Computed values

We ran DFT (r2SCAN) on an O atom (bonded to 4 Zn; 3.46 Å from the defect) at interstitial H (charge -1; as a hydroxyl; nearest metals Zn at 2.5 Å, Zn at 2.5 Å, Zn at 2.6 Å, Zn at 2.7 Å and In at 2.9 Å) in amorphous indium zinc oxide with an atomic In:Zn ratio of 1:5 (remark: not checked against measurements; a learned potential made the glass; it may ionize in a larger cell; metals trap two of the electrons, and in HSE06 such forms are almost never as stable as charge +1; includes a lasting rearrangement of the glass; without the cell's charged background, about 0.2 eV higher per unit of positive charge; with the core hole its sign may differ) and found that its initial-state O 1s core-level binding energy shift relative to the O average in the defect-free film is 0.10 eV and its initial-state ΔBE(O 1s) vs. the same atom without the defect is -0.02 eV.

When an O atom (bonded to 1 In and 2 Ga; 3.02 Å from the defect) at interstitial H (charge +1; as a hydroxyl; nearest metals Ga at 2.4 Å, In at 2.6 Å, In at 2.7 Å, In at 3.0 Å and Ga at 3.1 Å) in amorphous indium gallium oxide with an atomic In:Ga ratio of 1:2 is calculated with DFT (r2SCAN) (remark: not checked against measurements; a learned potential made the glass; without the cell's charged background, about 0.2 eV higher per unit of positive charge; with the core hole its sign may differ), the initial-state O 1s core-level binding energy shift relative to the O average in the defect-free film is -0.38 eV and the initial-state ΔBE(O 1s) vs. the same atom without the defect is 0.08 eV.

We ran DFT (r2SCAN) on an O atom (bonded to 1 In, 1 Ga and 1 Zn; 3.98 Å from the defect) at an O vacancy with one H 2.3 Å away (charge -1; as H on metal; the missing O was bonded to 1 Ga and 3 Zn; the metals nearest to the vacant site are Ga at 1.5 Å, Zn at 1.7 Å, Zn at 1.7 Å, Zn at 2.6 Å and In at 3.4 Å) in amorphous In-Ga-Zn oxide (In:Ga:Zn = 1:3:6) (remark: not checked against measurements; a learned potential made the glass; metals trap two of the electrons, and in HSE06 such forms are almost never as stable as charge +1; without the cell's charged background, about 0.2 eV higher per unit of positive charge; with the core hole its sign may differ) and found that its initial-state O 1s core-level binding energy shift relative to the O average in the defect-free film is -0.26 eV and its initial-state ΔBE(O 1s) vs. the same atom without the defect is -0.11 eV.

When an O atom (bonded to 3 Ga; 2.92 Å from the defect) at an O vacancy (charge 0; the missing O was bonded to 3 Ga; nearest metals Ga at 1.5 Å, Ga at 1.6 Å, Ga at 2.1 Å, Ga at 3.6 Å and Ga at 3.7 Å) in amorphous gallium zinc oxide with an atomic Ga:Zn ratio of 5:1 is calculated with DFT (r2SCAN) (remark: not checked against measurements; a learned potential made the glass; with the core hole its sign may differ), the initial-state O 1s core-level binding energy shift relative to the O average in the defect-free film is -0.05 eV and the initial-state ΔBE(O 1s) vs. the same atom without the defect is 0.07 eV.